Simulation summary

We ran HSE06-D3(BJ)//r2SCAN+rVV10 on the etch reaction SnF4(s) + 4 Hacac(g) → Sn(acac)4(g) + 4 HF(g) of bulk SnF4 (space group I4/mmm) (remark: only r2SCAN+rVV10 has a lab check's verdict) and found that its overall ΔE per removed atom is 2.22 eV. We ran HSE06-D3(BJ)//r2SCAN+rVV10 on the reaction Hf* + 4 F* + TMEDA(g) → HfF4(TMEDA)(g) (TMEDA = tetramethylethylenediamine) at the added Hf atom (originally bonded to 6 F) on HfF4(100) plus one HfF4 unit (surface area of 1.52 nm² per cell) (remark: not checked against measurements) and found that its overall ΔE per removed atom is -0.23 eV. When the reaction Al* + 3 F* + 3 HCOOH(g) → Al vacancy + Al(HCOO)3(g) + 3 HF(g) at a top Al atom (originally bonded to 5 F) on amorphous AlF3 (1.39 nm² cell) is calculated with rev-vdW-DF2//r2SCAN+rVV10 (remark: r2SCAN+rVV10 missed its lab check on which materials etch; one site of one small amorphous model), the overall ΔE per removed atom is 3.70 eV. We ran HSE06-D3(BJ)//r2SCAN+rVV10 on the reaction Hf* + 4 Cl* + CH3SH(g) → Hf vacancy + HfCl3(SCH3)(g) + HCl(g) at a top Hf atom (originally bonded to 4 O and 3 Cl) on chlorinated m-HfO2(-111) with 9.2 Cl/nm² (surface area of 1.31 nm² per cell) (remark: r2SCAN+rVV10 missed its lab check on which materials etch; includes the strain of a crowded layer; may include a rearrangement of the surface) and found that its overall ΔE per removed atom is 2.53 eV. When the reaction Cu* + Cl* + CNCH3(g) → Cu vacancy + CuCl(CNCH3)(g) at a top Cu atom (originally bonded to 3 Cl) on CuCl(110) (1.60 nm² cell) is calculated with HSE06-D3(BJ)//r2SCAN+rVV10 (remark: not checked against measurements; the whole slab distorted, so it may not be the real surface), the overall ΔE per removed atom is 0.97 eV. We ran HSE06-D3(BJ)//r2SCAN+rVV10 on the reaction Ni* + 2 Cl* + PEt3(g) → Ni vacancy + NiCl2(PEt3)(g) at a top Ni atom (originally bonded to 5 Cl) on NiCl2 (10-14) (surface area of 1.44 nm² per cell) (remark: not checked against measurements; a structure isn't fully relaxed; another spin state is close in energy) and found that its overall ΔE per removed atom is 1.77 eV. We ran rev-vdW-DF2//r2SCAN+rVV10 on the reaction Al* + 3 F* + 3 HNMe2(g) → Al vacancy + Al(NMe2)3(g) + 3 HF(g) at a top Al atom (originally bonded to 3 O and 3 F) on fluorinated α-Al2O3(0001), with 15.3 F per nm² (1.37 nm² cell) (remark: r2SCAN+rVV10 missed its lab check on which materials etch; the last uptake includes an O atom's return to its site) and found that its overall ΔE per removed atom is 7.03 eV. When the reaction Y* + 3 F* + Hhfac(g) → Y vacancy + YF2(hfac)(g) + HF(g) at a top Y atom (originally bonded to 3 O and 3 F) on surface-fluorinated bixbyite Y2O3(111) (F coverage: 3.1 atoms/nm²) (surface area of 1.94 nm² per cell) is calculated with ωB97M-V//r2SCAN+rVV10 (remark: r2SCAN+rVV10 missed its lab check on which materials etch), the overall ΔE per removed atom is 8.17 eV. When the etch reaction ZrF4(s) + 2 H(Me2amd)(g) → ZrF2(Me2amd)2(g) + 2 HF(g) (Me2amd = N,N'-dimethylacetamidinate) of periodic bulk crystal of ZrF4 (space group C2/c) is calculated with rev-vdW-DF2//r2SCAN+rVV10 (remark: only r2SCAN+rVV10 has a lab check's verdict), the overall ΔE per removed atom is 2.77 eV. We ran ωB97M-V//r2SCAN+rVV10 on the reaction Zr* + 4 F* + 2 Hacac(g) → Zr vacancy + ZrF2(acac)2(g) + 2 HF(g) at a top Zr atom (originally bonded to 6 F) on β-phase ZrF4(100) (surface area of 1.54 nm² per cell) (remark: r2SCAN+rVV10 missed its lab check on which materials etch) and found that its overall ΔE per removed atom is 2.89 eV. When the etch reaction GaF3(s) + 2 Hhfac(g) → GaF(hfac)2(g) + 2 HF(g) of bulk GaF3 (space group R-3c) is calculated with RPBE//r2SCAN+rVV10 (remark: only r2SCAN+rVV10 has a lab check's verdict), the overall ΔE per removed atom is 0.76 eV. When the reaction Cu* + 2 Cl* + 2 Hhfac(g) → Cu vacancy + Cu(hfac)2(g) + 2 HCl(g) at a top Cu atom (originally bonded to 4 Cl) on CuCl2 (001) (surface area of 1.67 nm² per cell) is calculated with HSE06-D3(BJ)//r2SCAN+rVV10 (remark: r2SCAN+rVV10 missed its lab check on which materials etch; a lower magnetic state may exist; its electronic state is in doubt), the overall ΔE per removed atom is 3.13 eV. When the reaction Li* + F* + CH4(g) → Li vacancy + Li(CH3)(g) + HF(g) at a top Li atom (originally bonded to 5 F) on LiF (100) (surface area of 1.18 nm² per cell) is calculated with HSE06-D3(BJ)//r2SCAN+rVV10 (remark: r2SCAN+rVV10 missed its lab check on which materials etch), the overall ΔE per removed atom is 6.79 eV. When the reaction Hf* + 4 F* + 2 SiH4(g) → Hf vacancy + HfH2F2(g) + 2 SiH3F(g) at a top Hf atom (originally bonded to already come out onto the surface, 6.3 Å from its site, and has 6 F) on F-terminated m-HfO2(-111) (18.3 F nm⁻²) (on a reconstructed surface, cell area 1.31 nm²) is calculated with HSE06-D3(BJ)//r2SCAN+rVV10 (remark: r2SCAN+rVV10 missed its lab check on which materials etch; the surface has many rebuilt forms, and lower ones may exist; the surface is metastable, as it has a lower form), the overall ΔE per removed atom is 4.75 eV. We ran rev-vdW-DF2//r2SCAN+rVV10 on the etch reaction 1/2 Ga2O3(s) + 3 HCl(g) + CO(g) → GaCl3(CO)(g) + 1.5 H2O(g) of bulk Ga2O3 (space group C2/m) (remark: only r2SCAN+rVV10 has a lab check's verdict) and found that its overall ΔE per removed atom is -0.50 eV. When the reaction Zn* + 2 F* + NH3(g) → Zn vacancy + ZnF(NH2)(g) + HF(g) at a top Zn atom (originally bonded to 4 F and 1 O) on surface-fluorinated wurtzite ZnO(10-10), θ(F) = 11.9 nm⁻² (surface area of 1.34 nm² per cell) is calculated with ωB97M-V//r2SCAN+rVV10 (remark: r2SCAN+rVV10 missed its lab check on which materials etch; the surface is metastable, as it has a lower form), the overall ΔE per removed atom is 3.13 eV. When the reaction Zn* + 2 F* + H(Me2amd)(g) → Zn vacancy + ZnF(Me2amd)(g) + HF(g) (Me2amd = N,N'-dimethylacetamidinate) at a top Zn atom (originally bonded to 5 F) on ZnF2 (110) (surface area of 1.65 nm² per cell) is calculated with rev-vdW-DF2//r2SCAN+rVV10 (remark: r2SCAN+rVV10 missed its lab check on which materials etch), the overall ΔE per removed atom is 3.02 eV. When the reaction In* + 3 F* + 3 HBr(g) → In vacancy + InBr3(g) + 3 HF(g) at a top In atom (originally bonded to 6 F) on InF3 (01-12) (surface area of 1.17 nm² per cell) is calculated with ωB97M-V//r2SCAN+rVV10 (remark: r2SCAN+rVV10 missed its lab check on which materials etch), the overall ΔE per removed atom is 2.33 eV. We ran ωB97M-V//r2SCAN+rVV10 on the reaction La* + 3 F* + pyridine(g) → La vacancy + LaF3(py)(g) (py = pyridine) at a top La atom (originally bonded to 9 F) on LaF3 (0001) (surface area of 1.33 nm² per cell) (remark: not checked against measurements) and found that its overall ΔE per removed atom is 5.40 eV. When the reaction In* + 3 F* + 2 SiI4(g) → In vacancy + InFI2(g) + 2 SiFI3(g) at a top In atom (originally bonded to 3 O and 3 F) on fluorinated bixbyite In2O3(111), with 3.4 F per nm² (1.78 nm² cell) is calculated with rev-vdW-DF2//r2SCAN+rVV10 (remark: r2SCAN+rVV10 missed its lab check on which materials etch), the overall ΔE per removed atom is 2.61 eV. When the etch reaction NiF2(s) + Hacac(g) → NiF(acac)(g) + HF(g) of periodic bulk crystal of NiF2 (space group P42/mnm) is calculated with HSE06-D3(BJ)//r2SCAN+rVV10 (remark: only r2SCAN+rVV10 has a lab check's verdict), the overall ΔE per removed atom is 2.41 eV. We ran r2SCAN+rVV10 on the etch reaction Co(s) + H(Me2amd)(g) → Co(Me2amd)(g) + 0.5 H2(g) (Me2amd = N,N'-dimethylacetamidinate) of bulk Co (space group P63/mmc) and found that its overall ΔE per removed atom is 3.76 eV. We ran r2SCAN+rVV10 on the reaction Mg* + 2 Cl* + CH4(g) → Mg vacancy + MgCl(CH3)(g) + HCl(g) at a top Mg atom (originally bonded to 5 Cl) on MgCl2 (10-14) (surface area of 1.56 nm² per cell) (remark: this method missed its lab check on which materials etch) and found that its overall ΔE per removed atom is 5.64 eV. When the reaction Al* + 3 F* + HBr(g) → Al vacancy + AlF2Br(g) + HF(g) at a top Al atom (originally bonded to 4 F and 2 O) on AlOF in the amorphous phase (on a reconstructed surface, cell area 1.39 nm²) is calculated with rev-vdW-DF2//r2SCAN+rVV10 (remark: r2SCAN+rVV10 missed its lab check on which materials etch; one site of one small amorphous model), the overall ΔE per removed atom is 4.91 eV.